Formula & Space group & Theory & Result \\
\hline
Cu$_{3}$CdCl$_{8}$ & C2/m & r2SCAN+U+rVV10 & V$_{zz}$ at the Cd nucleus 11.9 ×10²¹ V/m²; η$_{Q}$(Cd) 0.25 \\
YPtAl6 & P4/mmm & r2SCAN & V$_{zz}$ at the Y nucleus 5.04 ×10²¹ V/m²; η$_{Q}$(Y) 0.00 \\